Relaxed structures from a DFT study of these cases:
- MoCl5 adsorbed on a full inhibitor layer of (dimethylamino)dimethyl(octyl)silane (bound by SiMe2(nOct)(NMe2) + H* → SiC10H23* + C2H7N; 2.8 per nm²) on amorphous SiO2 with 4.1 OH per nm²
- the reaction O-[C10H23Si]* + MoCl5 → O-MoCl4* + [C10H23Si]Cl at a full inhibitor layer of (dimethylamino)dimethyl(octyl)silane (bound by SiMe2(nOct)(NMe2) + H* → SiC10H23* + C2H7N; 2.8 per nm²) on amorphous SiO2 with 4.1 OH per nm²
- the reaction O-H* + MoCl5 → O-MoCl4* + HCl at a full inhibitor layer of (dimethylamino)dimethyl(octyl)silane (bound by SiMe2(nOct)(NMe2) + H* → SiC10H23* + C2H7N; 2.8 per nm²) on amorphous SiO2 with 4.1 OH per nm²
- MoCl5 adsorbed on a full inhibitor layer of (dimethylamino)dimethyl(octyl)silane (bound by SiMe2(nOct)(NMe2) + H* → SiC10H23* + C2H7N; 2.8 per nm²), less one molecule per cell, on amorphous SiO2 with 4.1 OH per nm²
- the reaction O-H* + MoCl5 → O-MoCl4* + HCl at a full inhibitor layer of (dimethylamino)dimethyl(octyl)silane (bound by SiMe2(nOct)(NMe2) + H* → SiC10H23* + C2H7N; 2.8 per nm²), less one molecule per cell, on amorphous SiO2 with 4.1 OH per nm²
- the reaction O-[C10H23Si]* + MoCl5 → O-MoCl4* + [C10H23Si]Cl at a full inhibitor layer of (dimethylamino)dimethyl(octyl)silane (bound by SiMe2(nOct)(NMe2) + H* → SiC10H23* + C2H7N; 2.8 per nm²), less one molecule per cell, on amorphous SiO2 with 4.1 OH per nm²

They can include metastable forms and reference structures, such as a clean host or a free molecule. Learned potentials proposed many of the starting structures, and made any amorphous part.

A slab (C30Cl5H78MoO60Si32, net moment 1 μB), relaxed in r2SCAN+rVV10 with the first 34 atoms held:
206
Lattice="12.0481 0 0 -0.1842 12.0409 0 0 0 32.5" pbc="T T F"
H 6.495 8.504 6
H 1.397 2.37 6.221
H 5.891 4.253 6.189
H 11.44 11.547 6.236
O 0.269 11.591 6.618
O 0.771 2.226 6.933
O 8.161 3.645 7.092
H 10.633 4.226 7.212
Si 6.606 3.958 7.436
Si 6.571 8.685 7.449
Si 0.771 0.764 7.654
O 7.192 10.182 7.744
H 2.94 4.14 7.884
Si 9.444 3.98 8.027
O 5.941 2.668 8.148
O 7.549 7.546 8.092
O 5.076 8.57 8.086
O 2.237 0.405 8.21
O 6.488 5.182 8.481
O 9.145 0.083 8.704
O 11.695 0.874 8.784
O 9.067 5.368 8.81
O 3.884 10.753 8.875
O 9.703 2.679 8.951
Si 7.654 6.183 8.968
Si 7.948 10.878 9.001
Si 3.326 0.06 9.347
Si 10.2 1.178 9.301
Si 4.285 9.267 9.312
O 8.806 9.659 9.647
O 2.968 8.441 9.835
O 6.863 11.426 10.101
O 5.329 9.28 10.562
O 2.308 11.819 10.685
Si 3.018 4.299 9.333
O 3.04 5.895 9.467
O 4.475 1.16 9.66
Si 5.368 2.511 9.668
O 4.38 3.737 9.993
O 1.798 3.625 10.165
O 7.298 6.466 10.513
Si 2.861 7.024 10.576
O 6.54 2.621 10.798
O 10.346 1.09 10.904
Si 9.176 9.465 11.216
O 1.415 6.798 11.273
O 10.664 10.001 11.448
O 11.725 3.264 11.563
O 4.129 7.043 11.601
Si 1.29 3.325 11.676
O 8.995 7.957 11.75
Si 7.094 11.497 11.707
O 9.051 3.162 11.796
Si 10.458 2.339 11.942
Si 4.974 8.408 11.923
O 7.97 0.858 12.038
Si 7.611 2.431 12.006
Si 7.657 7.059 11.963
Si 1.991 0.306 12.124
O 8.143 10.341 12.108
O 1.97 1.939 12.212
O 0.292 11.853 12.299
O 6.405 7.95 12.527
O 1.656 4.588 12.662
Si 1.137 6.135 12.728
Si 11.425 10.612 12.731
O 5.844 11.365 12.726
O 3.988 9.283 12.859
O 7.961 5.882 13.01
O 11.644 6.213 13.249
O 0.315 9.389 13.222
O 2.705 11.624 13.264
O 10.762 1.796 13.429
O 7.085 2.764 13.501
O 1.898 7.165 13.749
O 10.348 11.198 13.808
Si 3.35 10.3 13.952
H 4.852 4.647 14.162
Si 1.127 8.505 14.305
H 7.867 10.218 14.312
Si 5.925 11.333 14.383
Si 10.299 0.649 14.474
Si 8.477 5.698 14.535
O 9.185 4.233 14.722
H 4.665 7.671 14.748
O 8.749 0.973 14.788
Si 11.216 6.582 14.796
O 9.621 6.83 14.843
Si 7.395 1.879 14.857
O 2.266 9.496 14.871
O 7.099 10.342 14.879
O 4.52 10.773 14.938
O 6.21 0.786 14.97
H 10.097 4.238 15.049
C 4.633 4.656 15.234
H 3.582 4.938 15.343
O -0.027 7.918 15.296
H 4.764 3.642 15.616
O 7.266 5.805 15.559
O 11.607 5.316 15.712
O 11.176 0.699 15.818
C 5.054 7.614 15.765
H 5.821 8.383 15.879
Si 5.698 5.907 16.107
O 7.305 2.777 16.195
H 1.984 3.585 16.243
H 7.855 3.569 16.16
H 9.989 9.732 16.344
H 4.227 7.862 16.438
H 2.177 0.371 16.574
H 0.582 2.589 16.63
H 0.745 10.25 16.764
H 8.713 10.853 16.835
C 1.2 3.417 16.986
H 2.027 6.549 17.032
H 4.679 0.55 17.106
C 9.706 10.479 17.092
Si 0.188 4.95 17.225
Si 10.98 11.833 17.228
H 3.294 10.381 17.278
C 0.598 11.043 17.506
C 1.833 11.944 17.553
H 0.605 7.311 17.705
H 5.89 10.69 17.705
C 1.222 6.406 17.768
H 1.682 3.104 17.914
H 10.109 3.908 17.933
C 5.83 5.645 17.951
C 3.096 11.202 17.976
C 4.5 0.065 18.072
H 7.024 1.027 18.072
H 6.256 4.653 18.149
H 7.656 6.775 18.114
H 9.622 9.961 18.053
H 1.846 0.729 18.256
C 10.758 4.695 18.328
H 9.789 1.474 18.382
H 4.819 5.64 18.382
H 10.169 5.615 18.397
H 6.218 7.72 18.422
H 0.505 10.516 18.467
C 5.583 11.373 18.507
C 10.732 0.968 18.601
C 6.678 6.74 18.607
H 4.276 0.875 18.779
H 11.501 1.728 18.752
H 3.509 7.603 18.848
C 6.916 0.276 18.864
H 7.677 11.763 18.896
H 2.917 10.734 18.954
C 1.82 6.311 19.172
H 11.039 4.403 19.343
H 2.447 5.413 19.263
H 9.262 7.744 19.281
H 2.048 8.438 19.317
H 5.356 10.741 19.376
H 10.606 0.432 19.546
C 2.646 7.542 19.525
H 7.519 2.892 19.62
H 11.54 8.781 19.571
H 1.018 6.189 19.91
C 6.867 6.575 20.111
C 6.699 0.975 20.204
H 5.659 1.308 20.262
H 7.354 5.612 20.317
C 7.612 2.17 20.437
C 9.15 7.705 20.371
H 7.231 8.667 20.445
H 8.661 1.87 20.49
H 4.891 8.728 20.527
H 5.879 6.527 20.584
H 9.504 9.814 20.623
Cl 4.441 3.851 20.689
H 9.601 6.757 20.692
C 7.672 7.707 20.743
C 11.411 8.811 20.661
Cl 1.241 3.125 20.853
H 11.827 10.934 20.867
H 6.817 0.25 21.017
C 3.132 7.583 20.966
H 11.822 7.867 21.037
C 9.924 8.865 20.983
H 3.519 9.697 21.002
H 1.208 9.909 20.989
H 3.659 6.651 21.205
C 4.052 8.766 21.232
C 0.149 9.976 21.243
H 7.368 2.684 21.371
Cl 2.797 0.439 21.454
H 2.269 7.623 21.644
H 7.585 7.658 21.835
Mo 3.186 2.581 21.988
H 9.786 8.867 22.071
H 6.307 10.033 22.159
H 0.07 9.999 22.333
C 4.592 8.838 22.652
H 4.912 10.962 22.663
H 5.155 7.922 22.875
C 5.483 10.053 22.882
Cl 4.957 1.889 23.284
H 3.755 8.861 23.362
Cl 2.265 3.474 23.827
C 6.044 10.126 24.294
H 6.674 11.007 24.431
H 6.647 9.244 24.522
H 5.24 10.175 25.032

A slab (C30H78O60Si32), relaxed in r2SCAN+rVV10 with the first 34 atoms held:
200
Lattice="12.0481 0 0 -0.1842 12.0409 0 0 0 32.5" pbc="T T F"
H 6.495 8.504 6
H 1.397 2.37 6.221
H 5.891 4.253 6.189
H 11.44 11.547 6.236
O 0.269 11.591 6.618
O 0.771 2.226 6.933
O 8.161 3.645 7.092
H 10.633 4.226 7.212
Si 6.606 3.958 7.436
Si 6.571 8.685 7.449
Si 0.771 0.764 7.654
O 7.192 10.182 7.744
H 2.94 4.14 7.884
Si 9.444 3.98 8.027
O 5.941 2.668 8.148
O 7.549 7.546 8.092
O 5.076 8.57 8.086
O 2.237 0.405 8.21
O 6.488 5.182 8.481
O 9.145 0.083 8.704
O 11.695 0.874 8.784
O 9.067 5.368 8.81
O 3.884 10.753 8.875
O 9.703 2.679 8.951
Si 7.654 6.183 8.968
Si 7.948 10.878 9.001
Si 3.326 0.06 9.347
Si 10.2 1.178 9.301
Si 4.285 9.267 9.312
O 8.806 9.659 9.647
O 2.968 8.441 9.835
O 6.863 11.426 10.101
O 5.329 9.28 10.562
O 2.308 11.819 10.685
Si 3.018 4.3 9.333
O 3.041 5.896 9.47
O 4.475 1.16 9.661
Si 5.368 2.511 9.668
O 4.38 3.736 9.994
O 1.798 3.628 10.166
O 7.298 6.466 10.513
Si 2.862 7.025 10.578
O 6.538 2.623 10.799
O 10.346 1.09 10.903
Si 9.176 9.464 11.216
O 1.417 6.799 11.277
O 10.667 9.996 11.442
O 11.726 3.265 11.563
O 4.128 7.046 11.604
Si 1.29 3.326 11.677
Si 7.095 11.497 11.707
O 9.051 3.163 11.793
O 8.994 7.957 11.752
Si 10.458 2.34 11.939
Si 4.973 8.411 11.926
O 7.969 0.86 12.034
Si 7.611 2.432 12.004
Si 7.655 7.061 11.964
Si 1.992 0.308 12.123
O 8.147 10.344 12.108
O 1.973 1.941 12.214
O 0.291 11.86 12.292
O 6.405 7.954 12.528
O 1.654 4.589 12.665
Si 1.138 6.135 12.732
Si 11.433 10.611 12.719
O 5.848 11.364 12.731
O 3.991 9.284 12.867
O 7.952 5.883 13.012
O 11.643 6.213 13.25
O 0.338 9.395 13.2
O 2.701 11.624 13.266
O 10.762 1.793 13.424
O 7.092 2.763 13.503
O 1.896 7.164 13.758
O 10.358 11.189 13.802
Si 3.35 10.303 13.958
H 4.885 4.553 14.274
Si 1.13 8.512 14.299
H 7.87 10.223 14.328
Si 5.925 11.333 14.388
Si 10.302 0.641 14.462
Si 8.484 5.692 14.531
O 9.214 4.236 14.694
O 8.748 0.952 14.773
Si 11.21 6.6 14.79
O 9.614 6.839 14.837
H 4.74 7.632 14.756
Si 7.404 1.871 14.854
O 2.267 9.498 14.878
O 7.093 10.336 14.886
O 4.518 10.778 14.945
O 6.213 0.786 14.976
H 10.117 4.246 15.046
C 4.65 4.619 15.341
O -0.04 7.944 15.28
H 3.602 4.923 15.419
O 7.287 5.77 15.573
O 11.611 5.35 15.727
O 11.174 0.695 15.807
H 4.759 3.622 15.773
C 5.089 7.589 15.789
H 5.843 8.366 15.923
H 7.854 3.578 16.144
O 7.341 2.764 16.195
Si 5.734 5.889 16.165
H 9.974 9.722 16.339
H 2.157 0.359 16.438
H 4.233 7.835 16.424
H 2.05 3.702 16.574
H 0.601 2.712 16.746
H 0.797 10.257 16.832
H 8.707 10.837 16.865
H 1.88 6.723 17.039
C 9.709 10.466 17.095
H 4.663 0.916 17.239
C 1.16 3.541 17.187
Si 10.974 11.828 17.214
Si 0.118 5.067 17.284
C 1.964 0.047 17.472
H 3.455 10.716 17.548
C 0.615 11.096 17.512
C 1.118 6.549 17.813
H 0.481 7.442 17.796
H 10.053 3.969 17.935
H 1.678 0.96 18.005
C 5.924 5.645 18.005
H 7.719 6.841 18.101
H 9.652 9.947 18.058
C 3.065 11.573 18.11
C 4.307 0.623 18.233
H 1.499 3.231 18.179
H 6.377 4.661 18.186
H 9.72 1.43 18.328
C 10.64 4.809 18.32
H 10.005 5.698 18.307
H 6.822 1.836 18.535
H 4.933 5.61 18.478
H 6.266 7.716 18.527
H 0.563 10.649 18.515
C 10.684 0.971 18.568
C 6.772 6.749 18.647
H 5.896 11.493 18.638
H 3.831 1.516 18.662
H 11.413 1.773 18.698
H 3.449 7.75 18.733
C 5.488 0.243 19.119
H 2.823 11.2 19.115
H 2.439 5.55 19.219
C 1.804 6.444 19.177
H 9.363 7.85 19.291
H 2.033 8.574 19.345
H 10.877 4.586 19.364
H 10.572 0.46 19.527
C 6.382 1.431 19.454
C 2.649 7.676 19.481
H 11.622 8.97 19.619
H 5.757 2.234 19.869
H 8.145 0.34 20.027
H 8.721 2.825 19.977
H 1.05 6.317 19.964
C 7.051 6.522 20.13
H 4.924 11.851 20.053
H 7.603 5.582 20.254
H 4.917 8.94 20.314
C 9.281 7.768 20.382
C 7.484 1.105 20.454
H 6.093 6.384 20.644
H 7.313 8.612 20.567
H 9.798 6.84 20.657
C 11.487 8.978 20.707
H 9.531 9.886 20.68
C 7.818 7.664 20.793
C 8.292 2.332 20.854
C 3.263 7.688 20.873
H 11.797 11.115 20.945
H 3.844 6.77 21.025
C 9.997 8.951 21.021
H 3.56 9.814 20.982
H -0.105 8.051 21.071
C 4.155 8.9 21.103
H 1.228 10.161 21.07
H 7.038 0.654 21.348
C 0.163 10.172 21.313
H 7.657 3.063 21.361
H 9.114 2.078 21.527
H 2.465 7.671 21.627
H 6.387 10.273 21.838
H 7.773 7.55 21.882
H 9.853 8.922 22.108
H 0.069 10.175 22.401
C 4.838 8.922 22.462
H 5.468 8.03 22.565
H 5.043 11.053 22.639
C 5.689 10.168 22.676
H 4.084 8.854 23.256
H 7.138 9.287 24.023
C 6.464 10.147 23.985
H 7.067 11.048 24.11
H 5.79 10.074 24.842

A slab (C30H78O60Si32), relaxed in r2SCAN+rVV10 with the first 34 atoms held:
200
Lattice="12.0481 0 0 -0.1842 12.0409 0 0 0 32.5" pbc="T T F"
H 6.495 8.504 6
H 1.397 2.37 6.221
H 5.891 4.253 6.189
H 11.44 11.547 6.236
O 0.269 11.591 6.618
O 0.771 2.226 6.933
O 8.161 3.645 7.092
H 10.633 4.226 7.212
Si 6.606 3.958 7.436
Si 6.571 8.685 7.449
Si 0.771 0.764 7.654
O 7.192 10.182 7.744
H 2.94 4.14 7.884
Si 9.444 3.98 8.027
O 5.941 2.668 8.148
O 7.549 7.546 8.092
O 5.076 8.57 8.086
O 2.237 0.405 8.21
O 6.488 5.182 8.481
O 9.145 0.083 8.704
O 11.695 0.874 8.784
O 9.067 5.368 8.81
O 3.884 10.753 8.875
O 9.703 2.679 8.951
Si 7.654 6.183 8.968
Si 7.948 10.878 9.001
Si 3.326 0.06 9.347
Si 10.2 1.178 9.301
Si 4.285 9.267 9.312
O 8.806 9.659 9.647
O 2.968 8.441 9.835
O 6.863 11.426 10.101
O 5.329 9.28 10.562
O 2.308 11.819 10.685
Si 3.011 4.299 9.33
O 3.029 5.895 9.459
O 4.472 1.162 9.66
Si 5.362 2.515 9.664
O 4.375 3.741 9.989
O 1.795 3.617 10.16
O 7.311 6.463 10.516
Si 2.862 7.022 10.571
O 6.533 2.636 10.788
O 10.347 1.098 10.904
Si 9.18 9.478 11.219
O 1.416 6.794 11.269
O 10.665 10.016 11.471
O 11.722 3.276 11.557
O 4.136 7.035 11.588
Si 1.288 3.321 11.673
O 9.005 7.969 11.747
Si 7.092 11.505 11.708
O 9.039 3.177 11.783
Si 10.447 2.359 11.929
Si 4.985 8.395 11.92
O 7.958 0.874 12.02
Si 7.598 2.446 11.997
Si 7.675 7.061 11.964
Si 2 0.298 12.13
O 8.148 10.356 12.109
O 1.961 1.932 12.213
O 0.309 11.833 12.331
O 6.415 7.941 12.525
O 1.666 4.583 12.656
Si 1.15 6.131 12.726
O 5.848 11.366 12.734
Si 11.417 10.613 12.767
O 4.008 9.26 12.872
O 8.01 5.898 13.014
O 11.665 6.205 13.27
O 0.26 9.37 13.297
O 2.728 11.611 13.258
O 10.742 1.824 13.42
O 7.056 2.783 13.486
O 1.918 7.168 13.733
O 10.35 11.231 13.836
Si 3.367 10.286 13.952
Si 1.136 8.483 14.33
H 7.896 10.293 14.345
Si 5.922 11.348 14.393
Si 10.254 0.689 14.462
Si 8.508 5.691 14.54
O 8.689 0.964 14.721
O 9.192 4.213 14.708
Si 7.355 1.891 14.839
Si 11.259 6.542 14.83
O 9.666 6.8 14.888
O 2.279 9.484 14.864
O 7.115 10.386 14.902
O 4.53 10.753 14.948
O 6.161 0.81 14.963
H 10.113 4.193 15.006
H 4.808 7.704 15.184
H 4.377 4.734 15.321
O 0.043 7.851 15.36
O 7.276 5.786 15.533
O 11.653 5.252 15.706
O 11.065 0.832 15.836
H 7.872 3.555 16.145
H 6.06 8.531 16.112
H 10.437 9.711 16.121
H 0.64 2.499 16.205
O 7.32 2.766 16.192
H 2.1 3.499 16.231
C 5.304 7.745 16.158
H 1.262 11.315 16.222
C 4.716 4.779 16.36
H 5.066 3.788 16.649
Si 6.019 6.086 16.571
C 1.208 3.218 16.798
H 9.043 10.587 16.763
H 4.552 8.041 16.895
C 10.094 10.339 16.945
H 3.85 5.035 16.978
Si 0.175 4.708 17.179
H 3.102 9.821 17.204
C 0.898 11.512 17.237
Si 11.12 11.88 17.158
H 1.931 6.419 17.281
H 1.609 0.372 17.57
H 1.542 2.713 17.708
H 10.116 3.514 17.699
H 8.6 7.032 17.7
H 0.687 9.442 17.792
H 10.133 9.735 17.853
C 1.21 6.025 18.01
C 1.235 10.325 18.144
H 5.498 10.389 18.134
C 10.689 4.322 18.161
H 10.051 5.21 18.2
C 2.719 9.977 18.217
C 6.773 6.035 18.279
H 0.589 6.879 18.307
H 7.196 5.031 18.427
H 7.426 8.098 18.427
H 3.607 11.947 18.378
C 7.858 7.093 18.508
H 9.699 1.055 18.605
C 10.743 0.742 18.684
H 2.823 9.019 18.738
H 11.351 1.627 18.877
H 2.51 4.558 18.927
C 3.592 11.002 18.932
H 5.98 6.132 19.029
H 10.431 7.704 19.042
H 3.625 6.803 19.087
C 5.02 10.498 19.116
H 10.905 4.025 19.19
C 1.958 5.457 19.224
H 0.867 10.52 19.159
H 7.806 10.769 19.278
H 4.985 9.488 19.548
H 10.825 0.085 19.555
H 6.137 0.348 19.591
C 8.585 6.964 19.845
C 2.944 6.426 19.863
C 9.808 7.865 19.933
H 9.489 8.914 19.888
H 3.157 11.223 19.916
H 1.238 5.127 19.984
H 8.891 5.92 19.992
C 5.878 11.379 20.014
H 2.408 7.301 20.246
C 7.276 10.814 20.238
H 0.377 8.499 20.272
H 4.286 4.917 20.568
H 7.187 9.776 20.583
H 7.895 7.192 20.667
H 5.418 7.144 20.803
H 8.401 0.608 20.918
C 3.764 5.789 20.977
H 5.379 11.49 20.985
H 6.849 5.062 21.246
H 11.028 6.619 21.196
C 10.669 7.657 21.172
C 11.856 8.609 21.203
H 11.485 9.643 21.202
C 8.088 11.615 21.246
H 9.083 11.188 21.395
H 2.466 9.377 21.464
C 4.772 6.749 21.597
H 3.093 5.406 21.757
H 4.24 7.614 22.007
H 5.737 4.041 22.129
H 10.06 7.792 22.075
C 6.421 4.888 22.239
H 7.587 11.635 22.216
H 1.164 7.404 22.357
C 0.749 8.419 22.384
C 1.88 9.441 22.386
H 1.484 10.458 22.45
C 5.65 6.131 22.682
H 8.035 3.597 22.922
H 6.368 6.887 23.022
C 7.531 4.52 23.214
H 2.562 9.294 23.226
H 8.283 5.312 23.262
H 0.183 8.492 23.319
H 5.038 5.882 23.558
H 7.137 4.381 24.223

A slab (C30Cl5H78MoO60Si32, net moment 1 μB), relaxed in r2SCAN+rVV10 with the first 34 atoms held:
206
Lattice="12.0481 0 0 -0.1842 12.0409 0 0 0 32.5" pbc="T T F"
H 6.495 8.504 6
H 1.397 2.37 6.221
H 5.891 4.253 6.189
H 11.44 11.547 6.236
O 0.269 11.591 6.618
O 0.771 2.226 6.933
O 8.161 3.645 7.092
H 10.633 4.226 7.212
Si 6.606 3.958 7.436
Si 6.571 8.685 7.449
Si 0.771 0.764 7.654
O 7.192 10.182 7.744
H 2.94 4.14 7.884
Si 9.444 3.98 8.027
O 5.941 2.668 8.148
O 7.549 7.546 8.092
O 5.076 8.57 8.086
O 2.237 0.405 8.21
O 6.488 5.182 8.481
O 9.145 0.083 8.704
O 11.695 0.874 8.784
O 9.067 5.368 8.81
O 3.884 10.753 8.875
O 9.703 2.679 8.951
Si 7.654 6.183 8.968
Si 7.948 10.878 9.001
Si 3.326 0.06 9.347
Si 10.2 1.178 9.301
Si 4.285 9.267 9.312
O 8.806 9.659 9.647
O 2.968 8.441 9.835
O 6.863 11.426 10.101
O 5.329 9.28 10.562
O 2.308 11.819 10.685
Si 2.994 4.287 9.328
O 2.958 5.882 9.465
O 4.47 1.169 9.663
Si 5.356 2.525 9.664
O 4.372 3.755 9.984
O 1.792 3.548 10.129
O 7.341 6.424 10.55
Si 2.827 7.02 10.573
O 6.531 2.66 10.792
O 10.316 1.086 10.911
Si 9.222 9.489 11.209
O 1.384 6.8 11.292
O 10.718 9.983 11.486
O 11.73 3.25 11.56
O 4.133 7.01 11.554
Si 1.3 3.293 11.656
O 9.005 7.982 11.731
Si 7.098 11.464 11.704
O 9.042 3.155 11.812
Si 10.457 2.336 11.949
Si 4.942 8.393 11.897
Si 7.583 2.459 12.007
Si 7.658 7.115 11.976
Si 2.008 0.278 12.141
O 7.842 0.872 12.11
O 8.228 10.4 12.08
O 1.959 1.91 12.222
O 0.336 11.779 12.369
O 6.385 7.996 12.502
O 1.73 4.568 12.593
O 5.839 11.152 12.664
Si 1.186 6.101 12.753
O 3.904 9.221 12.813
Si 11.409 10.587 12.819
O 7.964 6.121 13.218
O 2.758 11.616 13.268
O 10.751 1.818 13.442
O 11.758 6.05 13.434
O 0.19 9.327 13.415
O 7.082 2.859 13.513
O 1.967 7.176 13.706
O 10.336 11.261 13.839
Si 3.345 10.253 13.927
Si 5.956 11.186 14.311
Si 1.158 8.443 14.374
Si 10.272 0.697 14.514
O 6.16 0.694 14.715
O 8.727 1.103 14.809
Si 7.294 1.813 14.759
Si 8.3 6.421 14.78
O 2.281 9.48 14.881
H 7.303 9.451 14.882
O 7.247 10.419 14.865
O 4.569 10.617 14.892
Si 11.371 6.423 14.997
O 9.825 6.855 14.992
H 1.933 3.335 15.247
H 2.638 4.96 15.229
H 7.373 4.425 15.414
H 4.406 7.111 15.4
O 7.356 7.556 15.432
O 0.2 7.731 15.464
O 8.147 4.984 15.578
H 5.116 5.541 15.791
O 11.091 0.792 15.886
C 2.262 4.166 15.877
H 10.734 9.646 15.92
O 11.648 5.22 16.011
O 6.957 2.67 16.118
C 4.875 6.525 16.199
H 1.486 11.358 16.307
H 3.103 3.811 16.479
H 9.263 10.335 16.6
H 8.713 4.337 16.78
Si 6.358 7.471 16.81
H 5.067 9.606 16.771
C 10.329 10.175 16.781
Si 0.873 4.721 16.986
H 4.128 6.372 16.979
Si 11.213 11.769 17.148
H 11.827 2.565 17.345
C 1.002 11.497 17.277
C 5.84 9.147 17.38
H 6.672 9.845 17.454
H 1.998 6.841 17.582
H 1.03 9.367 17.589
H 10.424 9.515 17.644
Cl 7.771 0.223 17.657
H 1.633 0.353 17.722
Cl 4.691 1.126 17.721
H 9.284 7.597 17.724
Mo 6.644 2.225 17.921
Cl 8.995 3.6 17.918
H 3.382 10.404 17.948
C 0.309 3.27 17.985
H 7.637 5.745 18.105
C 1.405 6.101 18.134
C 7.348 6.784 18.235
C 1.25 10.269 18.169
Cl 5.465 4.165 18.324
H 1.181 2.76 18.403
H 5.435 9.017 18.389
H 0.533 6.646 18.515
C 8.582 7.627 18.567
H 10.217 1.287 18.715
H 8.303 8.681 18.681
C 2.66 10.184 18.741
C 10.845 0.403 18.805
H 11.7 3.542 18.812
H 2.875 4.711 18.934
H 0.539 10.26 19.008
H 6.665 6.779 19.095
H 2.859 9.156 19.063
C 2.225 5.516 19.297
H 3.784 6.989 19.297
H 11.142 8.187 19.338
H 10.081 11.692 19.344
H 11.711 0.668 19.416
H 2.946 0.117 19.626
H 9.665 6.146 19.699
H 5.05 11.096 19.746
C 9.306 7.174 19.83
C 2.903 11.113 19.925
H 1.546 5.038 20.013
C 3.105 6.523 20.026
Cl 7.18 2.125 20.133
C 10.466 8.089 20.197
H 2.491 7.338 20.427
H 10.078 9.099 20.387
C 4.292 10.94 20.524
H 4.455 5.024 20.726
H 8.593 7.142 20.664
H 2.149 10.916 20.698
H 5.532 7.312 20.907
H 4.41 9.898 20.854
H 0.933 8.84 20.965
H 7.098 5.344 21.125
C 3.938 5.896 21.136
H 11.736 6.655 21.177
H 4.726 0.872 21.337
C 11.266 7.621 21.404
H 6.709 11.638 21.584
C 4.958 6.862 21.728
C 4.577 11.875 21.691
C 0.287 8.62 21.825
H 3.281 5.516 21.929
H 6.08 4.206 21.969
C 6.737 5.067 22.123
H 11.856 9.572 22.09
H 10.586 7.438 22.246
H 4.433 7.691 22.216
C 5.925 11.61 22.35
H 3.782 11.781 22.441
H 8.453 3.809 22.566
H 2.842 9.43 22.571
C 5.937 6.227 22.713
H 1.647 7.212 22.709
H 5.931 10.59 22.754
C 7.912 4.654 22.996
C 1.147 8.147 22.989
H 6.462 1.586 23.06
H 8.621 5.479 23.113
H 6.633 6.999 23.061
C 2.184 9.18 23.407
C 6.434 0.566 23.453
H 5.4 5.879 23.603
H 1.703 10.107 23.731
H 0.501 7.902 23.84
H 7.402 0.361 23.913
H 7.578 4.363 23.995
H 5.677 0.538 24.241
H 2.808 8.822 24.227
